{"formula": "RaHfS3", "sg": "I4/mcm", "xc": "r2SCAN+rVV10", "enthalpy of formation [eV/atom]": -2.14}
{"formula": "SnSb2Te", "sg": "R3m", "xc": "r2SCAN+rVV10", "V/N [A^3/atom]": 31.9}
{"formula": "CsPt2Te3", "sg": "R-3m", "xc": "r2SCAN with spin-orbit coupling", "signed inversion gap at the r2SCAN level (positive if normal, negative if inverted) [eV]": 0.59}
{"formula": "ordered HgSe0.25S0.75", "sg": "P-43m", "case": "(100) surface", "xc": "r2SCAN meta-GGA", "E_surf [J m⁻²]": 0.17}
{"formula": "CdAl4As4Te", "sg": "I-4", "xc": "r2SCAN meta-GGA", "ε_∞ (r2SCAN)": 8.54}
{"formula": "Cu15O14(O2)", "sg": "P-1", "xc": "r2SCAN+U+rVV10", "K_0 [GPa]": 129}
{"formula": "Rh2SnTe", "sg": "P21", "xc": "r2SCAN+rVV10", "G [GPa]": 31, "Young's modulus [GPa]": 87}
{"formula": "NiSb2", "sg": "Pnnm", "xc": "r2SCAN meta-GGA", "K_0 [GPa]": 96}